Computed values

Task: estimate the LC-ωPBE-D3(BJ)/SMD//B3LYP-D4 result for hydrolysis of Si(OSiH3)3–OSiH3 (a cluster mimicking SiO2) at the Si–O bond promoted by H3PO4(aq) (1 M etchant, 3 more waters treated explicitly, associative channel, distinct from the lowest-lying path found) (remark: this method missed its lab check).
Answer: Gibbs free energy barrier at 25 °C (largest rise from the reactants or any preceding minimum) 90.3 kJ/mol

Task: estimate the r2SCAN+rVV10 on rev-vdW-DF2 geometries result for an ordered monolayer of the silanetriol C11H26O4Si (O-H* + R-Si(OH)3 → O-Si(OH)2R* + H2O, R = 11-hydroxyundecyl) on (0001) surface of β-Si3N4 with OH and NH coverages of 6.0 and 6.0 nm⁻² (remark: not checked against measurements; the silanes aren't cross-linked; a small difference, which magnifies errors).
Answer: incremental reaction energy per added molecule (2.00 → 4.00 nm⁻², negative if exothermic) -1.0 eV

Task: estimate the r2SCAN result for the H-vacancy pair (H_i–V_Cu) in cuprite (Cu2O) (q = 0) (remark: such values missed their lab check).
Answer: O 1s XPS binding energy shift from the pristine host (initial-state approximation, one atom 1.2 Å away from the defect center) 0.46 eV, O 1s XPS binding energy shift from the pristine host (initial-state approximation, one atom 1.4 Å away from the defect center) -0.62 eV and O 1s XPS binding energy shift from the pristine host (initial-state approximation, one atom 3.5 Å away from the defect center) 0.01 eV

Task: estimate the PBEsol result for Co at the Σ3 (111)[1-10] symmetric tilt grain boundary in bcc W (one solute atom per 0.70 nm²) (remark: only its sign in r2SCAN was checked against measurements).
Answer: Rice-Wang ΔW_sep per solute, no solute migration to a better surface site after cleavage (< 0 embrittling) 0.59 eV

Task: estimate the r2SCAN result for an In atom (neighbours O at 2.09, 2.11 and 2.12 Å; nearest metal Zn at 3.13 Å; 2.4 Å from the defect) with the most spin in its sphere at an O vacancy (charge +1; the missing O was bonded to 1 In and 3 Zn; nearest metals Zn at 1.9 Å, Zn at 2.4 Å, In at 2.4 Å, Zn at 2.5 Å and In at 3.3 Å) in a-In-Zn-O (cation ratio In:Zn = 2:1) (remark: a learned potential made the glass; this form is never the stable one in HSE06).
Answer: local s spin magnetization inside the PAW sphere 0.123 electrons, p-orbital spin population in the atom's PAW sphere 0.088 electrons and d spin density integrated over the atom's PAW sphere 0.002 electrons

Q: What does transition-state theory on r2SCAN+rVV10 give for the reaction Mo(NtBu)2(NMe2)2 → Mo(NtBu)(NMe2)2* + NtBu* (Mo(NtBu)2(NMe2)2 = bis(tert-butylimido)bis(dimethylamido)molybdenum) at a full inhibitor layer of aniline (bound by aniline → C6H6N* + ½ H2; 2.6 per nm²), less one molecule per cell, on bare Mo(110) (1.54 nm² cell, gas at 10 Pa) (remark: not checked against measurements; with estimated vibrations)?
A: The log10(A / s⁻¹) for the reaction from the adsorbed state at 250 °C is 9.5 and the lg(k/s⁻¹) for the reaction starting from the adsorbed state, 250 °C is -4.6.

Q: What does PBEsol give for Fe_i migration in ferroelectric orthorhombic HfO2 (path: the lowest for long-range travel along one line, charge +3) (remark: a change of spin could lower the barrier; a rival form or path lies close; the supercell may bias an open shell's anisotropy; not checked against measurements)?
A: The slope of migration energy vs. tensile biaxial strain in the (001) plane is 73 meV/% and the strain coefficient of the migration energy under uniaxial tension along [100] is 57 meV/%.

Q: What does HSE06//r2SCAN+rVV10 give for a single H adatom on bare rutile TiO2(110) (remark: the same calculation in r2SCAN+rVV10 missed its lab check on barriers; the program warned about an electronic state; may depend on the cell and k-mesh; depends on the slab's thickness)?
A: The lowest hopping diffusion barrier is 1.261 eV and the E_a for hopping along the second-fastest diffusion direction is 2.252 eV.

Task: estimate the DD-r2SCAN result for Se replacing Si (SeSi) in zinc-blende SiGe (space group F-43m) (atomically ordered alloy, net magnetization 0 μB/cell (q = +2), 1 μB/cell (q = +1)) (remark: such values missed their lab check).
Answer: vertical PL energy, conduction band electron captured by the defect at q = +2 0.72 eV, vertical excitation energy from the defect level to the CBM, initial charge state +1 0.78 eV, vertical emission energy for radiative capture of a hole by the defect in charge state +1 0.31 eV and E_abs for hole photoemission to the valence band from q = +2 (vertical) 0.38 eV

Task: estimate the RPBE-D3//r2SCAN+rVV10 result for Hf(OMe)4 adsorbed on α-cristobalite SiO2(101) with 4.9 single silanols per nm² (0.61 intact molecules per nm²) (remark: the same calculation in r2SCAN+rVV10 missed its lab check; counts from the monomer, though the vapour can be largely dimers).
Answer: E_ads (negative for stable adsorption) -1.15 eV

Q: What does r2SCAN ΔSCF on r2SCAN+rVV10 geometries give for an O atom (bonded to C and Hf; one of 4 alike) of gaseous tetramethoxohafnium (Hf(OMe)4) (free gas-phase molecule) (remark: its lab check passed, but lacked some of these elements)?
A: The O 1s binding energy (referenced to the vacuum level, calibrated to one measured line) is 536.89 eV, the E_B(O 1s) − E_B(O 1s of O bonded to 2 H in gas-phase H2O) is -3.01 eV, the O 1s binding-energy shift excluding final-state relaxation, relative to O coordinated to 2 H in gaseous H2O is -0.75 eV and the final-state component ΔE_final of the O 1s shift from O bonded to 2 H in H2O gas is -2.26 eV.

Q: What does rev-vdW-DF2 give for the elementary step Ta(NH3)F* → Ta(NH2)F* + H* on the N-terminated (10-11) surface of ε-phase TaN (remark: this method missed its lab check)?
A: The intrinsic activation energy of the surface step, from the adsorbed reactant is 0.54 eV.